Cs2Au2Br3Cl3 [Fmm2], (110) surface, 4.0 Å film | HSE06@PBE (remark: doubtful: the k-mesh, or the interpolation on it, may be too coarse) | electron affinity χ: 4.62 eV
Ga2O3, (0001) film, about 9 Å thick, with Lu for the outermost Ga | PBE | electron affinity χ: 1.31 eV
hexagonal-diamond Ge(10-11) surface, hydrogen-terminated film, 10.7 Å thick | HSE06 | electron affinity χ: 3.43 eV
MgLiN(001) surface [Pnma], 12.5 Å thin film | HSE06@PBE | electron affinity χ: 2.32 eV
Ga4InAs5(100) surface [Imm2], 6.2 Å thin film | HSEsol | electron affinity χ: 4.55 eV
HfS3 [P21/m], sheet, 1 layer | PBE0@PBE | electron affinity χ: 4.08 eV
BPS4(100) surface [I-4], 5.3 Å thin film | PW91 | electron affinity χ: 3.50 eV
PbCl2-type CaF2(001) surface, 3.5 Å thin film | PBE | electron affinity χ: 1.53 eV